Computed values

LaZrPd$_6$ (space group P4/mmm, no. 123), neutral point defect $\mathrm{V_{Zr}}$, 32-site supercell
functional: DFT (PBEsol)
remark: doubtful
D(E) averaged from about 0.4 eV below to about 0.4 eV above E$_F$: 0.551 states/eV per atom

BaSiP2O8 (space group C2/m), As substituting for P, 1 in 8
functional: vdW-DF2
remark: doubtful: it includes the strain energy of another functional's geometry
substitutional energy: 4.74 eV